- CuBO₂ (space group I-42d): HSE06 calculated smallest direct gap 3.086 eV
- MnHgSe₂ (space group P6₃/mmc): PBEsol electronic density of states near the Fermi level (within about 0.4 eV) 0.436 states/eV per atom, electron spin polarization in an energy window around E_F -27.64 %, maximum site-projected spin moment 2.652 Bohr magnetons
- Ti₄Fe (space group I4/m), (100) surface plane, 10.6 Å thick film: HISS electronic density of states near the Fermi level (within about 0.2 eV) 0.702 states/eV per atom
- InGa₃Sb₄ (space group Pm), Sn substitutional on Ga (site 2 of 3), 1 out of 12: HSE06 (remark: doubtful) substitution energy 1.2 eV
- Ge₂BiSb₃Te₈ (space group Cm): LDA (remark: doubtful: the gap is so narrow that the bands may be inverted) electron effective mass 0.16 m_0
- Ag₃PtAu₄Al₈ (space group P1): r²SCAN theoretical density 9.367 g/cm³, mean nearest-neighbour distance 2.590 Å, lattice parameter a 6.366 Å, unit-cell edge length b 6.508 Å, lattice constant c 6.518 Å, mean separation ⟨d⟩ between silver and its 11 closest neighbors 2.872 Å
- InCrS₃ (space group Cmc2₁): HSE12s electron effective mass 0.99 m_0
- Y₃PtIn₅ (space group P-62m), (10-10) surface plane, 6.4 Å thick film: HSEsol vacuum work function 3.8 eV